Simulation summary

GGA-PBEsol gives charge-compensated Ga-doped tetragonal ZrO<sub>2</sub> (P42/nmc) with Ga on 6.25% of cation sites and vacancies on 1.56% of O sites (film constrained in plane to the (001) net of the polar phase, biaxially strained by 0%, own lowest-energy orientation, alloy modeled by one Zr<sub>30</sub>Ga<sub>2</sub>O<sub>63</sub> SQS) (remark: not checked against measurements) a minimum pseudocubic lattice parameter of 5.041 Å, a pseudocubic lattice parameter b<sub>pc</sub>, with a<sub>pc</sub> ≤ b<sub>pc</sub> ≤ c<sub>pc</sub> of 5.055 Å and a longest pseudocubic lattice constant of 5.247 Å.
DFT-LDA predicts that O-deficient Y-doped monoclinic Hf<sub>0.5</sub>Zr<sub>0.5</sub>O<sub>2</sub> (P21/c), 6.25% of cations replaced by Y, 1.56% of O sites vacant to balance the dopant and 3.12% more vacant and uncompensated (cell and ions relaxed to zero stress, single Hf<sub>15</sub>Zr<sub>15</sub>Y<sub>2</sub>O<sub>61</sub> SQS cell) (remark: not checked against measurements; an electronic state is unsure) has a minimum pseudocubic lattice parameter of 5.093 Å, a pseudocubic lattice parameter b<sub>pc</sub>, with a<sub>pc</sub> ≤ b<sub>pc</sub> ≤ c<sub>pc</sub> of 5.166 Å and a longest pseudocubic lattice constant of 5.238 Å.
r²SCAN predicts that P21/c HfO<sub>2</sub> with 6.25% of the cations replaced by Lu and 6.25% by Ta (cell and ions relaxed to zero stress, single Hf<sub>28</sub>Lu<sub>2</sub>Ta<sub>2</sub>O<sub>64</sub> SQS cell) (remark: not checked against measurements) has a minimum pseudocubic lattice parameter of 5.117 Å, a pseudocubic lattice parameter b<sub>pc</sub>, with a<sub>pc</sub> ≤ b<sub>pc</sub> ≤ c<sub>pc</sub> of 5.185 Å and a longest pseudocubic lattice constant of 5.297 Å.
r²SCAN gives charge-compensated La-doped tetragonal ZrO<sub>2</sub> (P42/nmc) with La on 12.5% of cation sites and vacancies on 3.12% of O sites (cell and ions relaxed to zero stress, single Zr<sub>28</sub>La<sub>4</sub>O<sub>62</sub> SQS cell) (remark: not checked against measurements) a minimum pseudocubic lattice parameter of 5.169 Å, a pseudocubic lattice parameter b<sub>pc</sub>, with a<sub>pc</sub> ≤ b<sub>pc</sub> ≤ c<sub>pc</sub> of 5.173 Å and a longest pseudocubic lattice constant of 5.241 Å.
GGA-PBEsol predicts that tetragonal (P42/nmc) ZrO2 with Ga on 6.25% of the cation sites and compensating vacancies on 1.56% of the O sites (stress-free, one quasi-random Zr30Ga2O63 cell) (remark: not checked against measurements) has a minimum pseudocubic lattice parameter of 5.058 Å, a pseudocubic lattice parameter b<sub>pc</sub>, with a<sub>pc</sub> ≤ b<sub>pc</sub> ≤ c<sub>pc</sub> of 5.061 Å and a longest pseudocubic lattice constant of 5.167 Å.
r²SCAN predicts that charge-compensated La-doped tetragonal Hf<sub>0.5</sub>Zr<sub>0.5</sub>O<sub>2</sub> (P42/nmc) with La on 6.25% of cation sites and vacancies on 1.56% of O sites (cell and ions relaxed to zero stress, single Hf<sub>15</sub>Zr<sub>15</sub>La<sub>2</sub>O<sub>63</sub> SQS cell) (remark: not checked against measurements; the tetragonal cell is distorted, and is tetragonal only on average) has a minimum pseudocubic lattice parameter of 5.129 Å, a pseudocubic lattice parameter b<sub>pc</sub>, with a<sub>pc</sub> ≤ b<sub>pc</sub> ≤ c<sub>pc</sub> of 5.130 Å and a longest pseudocubic lattice constant of 5.225 Å.
DFT-LDA gives P21/c-phase ZrO<sub>2</sub> with 3.12% of the cation sites taken by Gd and 1.56% of the anion sites taken by F (cell and ions relaxed to zero stress, single Zr<sub>31</sub>GdO<sub>63</sub>F SQS cell) (remark: not checked against measurements) a minimum pseudocubic lattice parameter of 5.100 Å, a pseudocubic lattice parameter b<sub>pc</sub>, with a<sub>pc</sub> ≤ b<sub>pc</sub> ≤ c<sub>pc</sub> of 5.189 Å and a longest pseudocubic lattice constant of 5.252 Å.
r2SCAN+rVV10 predicts that antipolar o-ZrO<sub>2</sub> (Pbca) with 3.12% Ba cation substitution compensated by 1.56% vacancies on the O sublattice (film constrained in plane to the (111) net of the polar phase, biaxially strained by -3%, own lowest-energy orientation, alloy modeled by one Zr<sub>31</sub>BaO<sub>63</sub> SQS) (remark: not checked against measurements) has a minimum pseudocubic lattice parameter of 4.992 Å, a pseudocubic lattice parameter b<sub>pc</sub>, with a<sub>pc</sub> ≤ b<sub>pc</sub> ≤ c<sub>pc</sub> of 5.069 Å and a longest pseudocubic lattice constant of 5.222 Å.